Computed values

orthorhombic MoCu<sub>3</sub> (Pmmm, No. 47) was studied in mBEEF (remark: doubtful: it includes the strain energy of another functional's geometry), where its energy relative to the Pmmn phase equals -123.7 meV per atom.
Within vdW-DF3-opt1, orthorhombic PtCu (Cmmm, No. 65) (remark: doubtful: it includes the strain energy of another functional's geometry) is found to have an energy relative to the Pmmn phase of -18.01 meV per atom.
Within EAM (force field), hexagonal MoNi<sub>3</sub> (P6<sub>3</sub>/mmc, No. 194) is found to have an energy relative to the Pmmn phase of 23.23 meV per atom.
Within RPA@r2SCAN, rhombohedral Au<sub>2</sub>InSn (R3m, No. 160) (remark: doubtful: it includes the strain energy of another functional's geometry) is found to have an energy relative to the Pmmn phase of 108.2 meV per atom.
monoclinic RhPd<sub>3</sub> (C2/m, No. 12) was studied in HSE (remark: doubtful: it includes the strain energy of another functional's geometry), where its energy relative to the Pmmn phase equals 78.69 meV per atom.
CsNa2As (R-3m) was studied in PBEsol+D3, where its energy relative to the Pmmn phase equals 24.03 meV per atom.
tetragonal Au<sub>2</sub>CuIn (P4/mmm, No. 123) was studied in HISS (remark: doubtful: it includes the strain energy of another functional's geometry), where its energy relative to the Pmmn phase equals 39.71 meV per atom.